Crystal  Space group  Functional  Energy of mixing ΔE$_{mix}$ (reference states: InN and AlN, both in space group P63mc) [meV per atom]
AlIn3N4  P63mc  MACE-MPA-0+D3(BJ) (machine-learned potential)  17.96